LAK on r2SCAN geometries run on amorphous InGaZnO4 of low density (5.24 g/cm³), Ga atom (bonded to 4 O at 1.81 to 1.86 Å) (the lower in coupling of 2 such), defect-free, quenched sample 8 (remark: such values missed their lab check; a learned potential made the glass) finished: nuclear quadrupole coupling constant C_Q of ⁷¹Ga = -7.0 MHz